Computed values

PaRuGe (Pnma) by r2SCAN → energy of formation -0.66 eV/atom
barium oxide (Ba$_6$O$_5$) (P4/mmm) by r2SCAN, from the optical spectrum → plasma energy of the free electrons 2.33 eV
scandium titanium oxide (ScTi$_7$O$_{12}$) (Pca2$_1$) by r2SCAN → density 4.42 g/cm³, energy above competing phases 50 meV/atom, cohesive energy 6.75 eV/atom, states at Fermi level 0.33 per eV per atom
CsHgS$_2$ScSe (Cmcm) by HSEsol → energy of formation -1.34 eV/atom
B$_2$CaGeO$_6$ (R$\bar{3}$) by r2SCAN → bulk modulus 143 GPa
thallium calcium oxide (Tl$_4$CaO$_3$) (R$\bar{3}$m) by r2SCAN → calculated band gap 1.14 eV
K2TiMoO6 (I4mm, No. 107) by r2SCAN → energy of formation -2.54 eV/atom
Ag$_2$O$_4$SiZn (I$\bar{4}$) by r2SCAN → energy of formation -1.60 eV/atom
gadolinium nickel tantalum oxide (Gd$_3$Ni$_2$TaO$_9$) (P2$_1$/c) by r2SCAN+U → energy of formation -3.04 eV/atom
intermetallic ScTiFeCo (F$\bar{4}$3m) by r2SCAN → volume 14.1 Å³/atom
AgCs$_2$SbTe$_4$ (Fddd), temperature: 300 by Boltzmann equation in the hybrid HSE06 → mean width of the phonons, as a share of their frequency, at 300 K by the Boltzmann equation in HSE06 11.16 %
BeSiN2 (Pmc21) by TASK → calculated excess of the least direct gap over the band gap in TASK 0.57 eV
briartite (Cu$_2$FeGeS$_4$), gap: HSE06, wavelength: 193, period: 100, width: 30, height: 150 by r2SCAN+U with the gap of HSE06, with independent particles → film's refractive index n at 193 nm 2.47, film's extinction coefficient k at 193 nm 1.37
Ca2AgO3 (Immm) by r2SCAN → net moment 0.00 μB/atom
Na2NiC6 (P4/mmm) by HSE06 → net moment 0.00 μB/atom
spinel O$_4$V$_3$ by r2SCAN → bulk modulus 201 GPa